Simulation summary

crystal & symmetry & case & functional & remark & result \\
\hline
Cr$_5$Ir & P4/mmm, No. 123 & biaxially strained by -3% in the (001) plane & DFT-r2SCAN & doubtful & electronic DOS in a window of about ±0.2 eV centered on the Fermi energy 0.703 states/eV per atom; spin polarisation of the electronic states near the Fermi level 20.05 %; highest spin moment of any atom 1.854 Bohr magnetons \\
Ta$_2$B & I4/mcm, No. 140 & +4.5% biaxial (001) strain at constant perpendicular cell length & DFT (LDA) & - & electronic DOS in a window of about ±0.2 eV centered on the Fermi energy 0.517 states/eV per atom; strain-induced change in total energy 97.48 meV/atom; ⟨σ$_∥$⟩ (tension positive) 23.80 GPa \\